{"formula": "BaTe", "sg": "P6₃/mmc, no. 194", "xc": "r2SCAN+rVV10", "magnetization M [Bohr magnetons per atom]": 0.00}
{"formula": "Al₂BeSiO₆", "sg": "Pnma, no. 62", "xc": "r2SCAN", "magnetization M [Bohr magnetons per atom]": 0.00}
{"formula": "Al₂Ag₆V", "sg": "I4/mmm, no. 139", "xc": "r2SCAN", "magnetization M [Bohr magnetons per atom]": 0.00}
{"formula": "Ta₂CaNaN₄", "sg": "R3̄m, no. 166", "xc": "PBEsol", "magnetization M [Bohr magnetons per atom]": 0.00}
{"formula": "NaDyCu6O8", "sg": "Pm-3", "xc": "r2SCAN+U", "remark": "4f moments left out", "magnetization M [Bohr magnetons per atom]": 0.00}
{"formula": "Li2ZrO3", "sg": "Fddd", "xc": "PBE0", "magnetization M [Bohr magnetons per atom]": 0.00}
{"formula": "antiperovskite InCo₃N", "xc": "r2SCAN", "magnetization M [Bohr magnetons per atom]": 0.66}
{"formula": "TiNiAl", "sg": "Imma", "xc": "r2SCAN", "magnetization M [Bohr magnetons per atom]": 0.35}